DFT results

compound & system & method & remark & relative reduction in κph (300 K) [%] & defect-induced thermal resistivity at 300 K [m K/kW] \\
\hline
zinc-blende SiC & F interstitial (F_i), 1×10²⁰ cm⁻³ of defects in the +1 charge state, neglecting phonon-carrier scattering & PBEsol (partly with r2SCAN force constants) + T-matrix and Boltzmann transport & the same calculation in r2SCAN missed its lab check on dopants that give free carriers; the defect's scattering is probably a little low; may not be converged in the phonon mesh; from a small supercell, whose images affect the defect strongly; rough, as an atom is too loosely held to be harmonic & 42 & 1.5 \\